Calculated properties

* cuprite-type Ag2O, neutral silver vacancy (VAg), 24-atom cell, O-rich: RPBE (remark: doubtful: it includes the strain energy of another functional's geometry) ΔEf 0.49 eV
* Mn3Sn, (0001) slab, about 8 Å thick, with Ti for the outermost Mn: GGA-PBE electronic density of states near the Fermi level (within about 0.2 eV) 0.885 states/eV per atom, DOS spin polarization near EF -9.84 %, maximum atom-resolved spin moment 1.823 μB
* GeSb2Se4 [R3m]: GGA-PBEsol theoretical maximum gap around the Fermi energy 0.293 eV, theoretical occupied-unoccupied gap 0.293 eV
* La3LuTe12, atomically thin sheet: GGA-PBE E_vac − EF 4.91 eV
* beta-Si3N4, carbon atom occupying a nitrogen lattice site (CN) (site 1 of 2), 1 in 16: GGA-PBEsol M_tot per cell 1 μB, maximum atom-resolved spin moment 0.221 μB
* L10 NiPt: PET-OMat-S (machine-learned potential) V/N 13.3 Å³ per atom
* InAlS3 [P63/mmc], neutral Al vacancy, 30-atom cell, from the pure elements: PET-OMat-S (machine-learned potential) ΔEf 4.59 eV
* monoclinic Bi3SbTe6 [Cm], atomically thin sheet, 1 layer: PBE+D4+SOC (remark: doubtful: it includes the strain energy of another functional's geometry) formation enthalpy -0.07 eV atom⁻¹
* trigonal MgCd3Te4 [P3m1], neutral tellurium vacancy (VTe) (site 2 of 4), 32-atom cell: GGA-PBE mean outward relaxation of the nearest neighbours around the defect -0.051 Å, displacement d_max of the most displaced host atom 1.382 Å
* B2 NiMn, (110) surface, 6.1 Å film: GGA-PBEsol magnetic moment per atom 2.13 μB/atom
* orthorhombic Ag2Tl2AsCl [Pmn21], (100) surface, 4.6 Å film: SevenNet-0 (machine-learned potential) surface energy per unit area 0.13 J/m^2
* SnSiS2Se2, sheet: GGA-PBE (remark: doubtful) ionization energy 5.72 eV
* orthorhombic Mg2Zn3O5 [Imm2], nitrogen atom occupying an oxygen lattice site (NO) (site 3 of 3), 10% N: GGA-PBEsol M_tot per cell 0.999 μB, maximum atom-resolved spin moment 0.428 μB
* triclinic AlBNAs [P1], neutral aluminum vacancy (VAl), 36-atom cell, from the pure elements: r²SCAN (remark: doubtful: it includes the strain energy of another functional's geometry) ΔEf -0.63 eV
* tetragonal BaSrO2 [P4/mmm], (110) surface, 8.0 Å film: GGA-PBE (remark: doubtful: the pseudopotential, basis or grid may have caused an error) theoretical Eg^dir 2.073 eV
* rutile GeO2, (100) surface, 11.2 Å film: RPBE ionization energy 8.25 eV